When a neutral Si vacancy (site 1 of 2) in ZrSi5N8 in I-4 (28-atom cell, from the pure elements) is calculated with vdW-DF-cx (remark: doubtful: it includes the strain energy of another functional's geometry), the energy of formation is 7.2 eV. When a V(Si)^0 center (site 8 of 8) in GeSi2 in P3m1 (Ge-rich limit, 48-atom supercell) is calculated with PET-OMat-S (machine-learned potential), the energy of formation is 2.6 eV. We ran DFT-PBEsol on a V(Si)^0 center (site 2 of 5) in GeSi5C5Sn in Cm (36 atoms per supercell, pure elements as reference) and found that its energy of formation is 3.9 eV. We ran PBE+D3 on a V(N)^0 center (site 2 of 4) in Ge3Si3N8 in Imm2 (28 atoms per supercell, pure elements as reference) (remark: doubtful: it includes the strain energy of another functional's geometry) and found that its energy of formation is 3.3 eV. We ran DFT-PBEsol on a V(Sc)^0 center in scandium titanium nitride (Sc3TiN4) in Pm-3m (32 atoms per supercell, pure elements as reference) and found that its energy of formation is 6.9 eV. We ran DFT-PBE on a V(Sn)^0 center in tin silicide (SnSi3) in P3m1 (Si-rich limit, 36-atom supercell) (remark: doubtful: it includes the strain energy of another functional's geometry) and found that its energy of formation is 2.3 eV. We ran PET-OMAD-S (machine-learned potential) on a neutral Sb-on-In antisite (next to 2 P and 2 Sb) in In4PSb3 in P-4m2 (32-atom cell, from the pure elements) and found that its energy of formation is 1.1 eV. We ran AM05 on an As(Ga)^0 center (site 2 of 2) in indium gallium arsenide (InGa2As3) in P3m1 (24 atoms per supercell, pure elements as reference) (remark: doubtful: it includes the strain energy of another functional's geometry) and found that its energy of formation is 1.6 eV. When a V(Ga)^0 center (3-fold site) in Ga2NAs in P3m1 (36 atoms per supercell, pure elements as reference) is calculated with DFT-PBEsol, the energy of formation is 0.9 eV. When a neutral Al-on-Ga antisite in ScGaAl2O6 in R3 (40-atom cell, from the pure elements) is calculated with DFT (LDA) (remark: doubtful: it includes the strain energy of another functional's geometry), the energy of formation is -2.8 eV. When a Se(Te)^0 center in In4TeSe2S in R3m (32 atoms per supercell, pure elements as reference) is calculated with PET-OMat-S+D3(BJ) (machine-learned potential), the energy of formation is -0.6 eV. When a V(O)^0 center (site 2 of 4) in hafnium titanium oxide (HfTiO4) in C2/m (36 atoms per supercell, pure elements as reference) is calculated with MACE-MPA-0 (machine-learned potential), the energy of formation is 5.4 eV. When a V(Sn)^0 center (site 5 of 5) in tin silicide (Sn5Si7) in P3m1 (Sn-rich limit, 36-atom supercell) is calculated with DFT-PBE, the energy of formation is 2.9 eV. When a Mo(W)^0 center (next to 6 S) in W2Mo2S7Te in P3m1 (36 atoms per supercell, pure elements as reference) is calculated with DFT (LDA) (remark: doubtful: it includes the strain energy of another functional's geometry), the energy of formation is -0.2 eV. We ran DFT-PBEsol on an O(i)^0 center in CSi2 in P3m1 (C-rich limit, 24-atom supercell) (remark: doubtful: the cells may differ in a second way, such as a distortion that only some of them made, so their differences needn't come from the stated change) and found that its energy of formation is -3.9 eV. We ran rev-vdW-DF2 on a B(i)^0 center in WC-type NbN (N-rich limit, 36-atom supercell) (remark: doubtful: it includes the strain energy of another functional's geometry) and found that its energy of formation is 4.8 eV. We ran DFT (LDA) on a neutral Ta-on-W antisite in TaW2N3 in P-6m2 (24-atom cell, from the pure elements) (remark: doubtful: it includes the strain energy of another functional's geometry) and found that its energy of formation is -2.4 eV. We ran DFT-PBEsol on a V(O)^0 center (3-fold site) in indium gallium aluminum oxide (InGaAl2O6) in R3 (40 atoms per supercell, pure elements as reference) and found that its energy of formation is 5.2 eV. When a V(Al)^0 center (next to 8 Al, 2 Nb and 2 W) in Nb-W-Al compound NbWAl6 in P4/mmm (32 atoms per supercell, pure elements as reference) is calculated with DFT-PBEsol, the energy of formation is 1.3 eV. When a V(I)^0 center in a sheet of LaCI (24 atoms per supercell, pure elements as reference) is calculated with PET-OMat-S (machine-learned potential), the energy of formation is 2.5 eV. When a S(Se)^0 center in Ge2SSe in Pmn21 (32 atoms per supercell, pure elements as reference) is calculated with rev-vdW-DF2, the energy of formation is -0.3 eV. When a V(Zn)^0 center in zinc sulfide (ZnS) in I-4m2 ((001) biaxial strain ε = -1.5%, 32-atom cell, Zn-rich limit) is calculated with DFT-PBE, the energy of formation is 4.0 eV. We ran DFT-PBE on a V(As)^0 center in CuPt-ordered Ga2PAs (28 atoms per supercell, pure elements as reference) and found that its energy of formation is 3.0 eV. When a V(Hf)^0 center (6-fold site) in zirconium hafnium nitride (Zr3Hf3N8) in Imm2 (28 atoms per supercell, pure elements as reference) is calculated with DFT-PBE, the energy of formation is 10.9 eV. We ran MACE-MPA-0 (machine-learned potential) on a V(B)^0 center in BAs in I-4m2 ((001) biaxial strain ε = -0.8%, 32-atom cell, B-rich limit) and found that its energy of formation is 1.4 eV. We ran PBE+D3(BJ) on a V(S)^0 center (site 1 of 2) in Ga4TeSe2S in P3m1 (48 atoms per supercell, pure elements as reference) (remark: doubtful) and found that its energy of formation is 3.4 eV. When a Si(Ge)^0 center (site 5 of 8) in SnSi3Ge4 in P3m1 (48 atoms per supercell, pure elements as reference) is calculated with DFT (LDA) (remark: doubtful: it includes the strain energy of another functional's geometry), the energy of formation is 0.1 eV. When a V(O)^0 center (4-fold site) in strontium silver cadmium oxide (SrAg4CdO4) in C2 (30 atoms per supercell, pure elements as reference) is calculated with DFT-r2SCAN (remark: doubtful: it includes the strain energy of another functional's geometry), the energy of formation is 2.4 eV. We ran DFT-r2SCAN on a V(As)^0 center in Cd2AsP3 in C2 (24 atoms per supercell, pure elements as reference) (remark: doubtful: it includes the strain energy of another functional's geometry) and found that its energy of formation is 2.2 eV. We ran DFT-PBEsol on a V(Zr)^0 center (site 1 of 2) in hafnium zirconium oxide (HfZr3O8) in P-42m (24 atoms per supercell, pure elements as reference) and found that its energy of formation is 16.5 eV. When a V(Si)^0 center (next to 4 Si) in Si4Ge3Sn in P3m1 (32 atoms per supercell, pure elements as reference) is calculated with vdW-DF-cx (remark: doubtful: it includes the strain energy of another functional's geometry), the energy of formation is 3.0 eV. We ran PET-OMat-S (machine-learned potential) on a neutral N vacancy (next to 1 Ga and 3 In) in InGaAlN3 in Cm (36-atom cell, from the pure elements) and found that its energy of formation is 1.0 eV.